First-principles data

the Ru impurity in Cu was studied in r²SCAN, where its slope of the stacking-fault energy equals 1.54 mJ/m² per at.%, its stacking-fault energy of the pure metal equals 51.1 mJ/m² and its volume added per dissolved atom equals 3.06 Å³. the Na impurity in Cu was studied in r²SCAN, where its slope of the stacking-fault energy equals -2.10 mJ/m² per at.%, its stacking-fault energy of the pure metal equals 51.1 mJ/m² and its volume added per dissolved atom equals 7.10 Å³. Within r²SCAN, the Os impurity in Cu is found to have a slope of the stacking-fault energy of 1.44 mJ/m² per at.%, a stacking-fault energy of the pure metal of 51.1 mJ/m² and a volume added per dissolved atom of 3.76 Å³. the Ge impurity in Cu was studied in r²SCAN, where its slope of the stacking-fault energy equals -5.45 mJ/m² per at.%, its stacking-fault energy of the pure metal equals 51.1 mJ/m² and its volume added per dissolved atom equals 3.68 Å³. Pd in Cu was studied in r²SCAN, where its slope of the stacking-fault energy equals 1.20 mJ/m² per at.%, its stacking-fault energy of the pure metal equals 51.1 mJ/m² and its volume added per dissolved atom equals 4.03 Å³.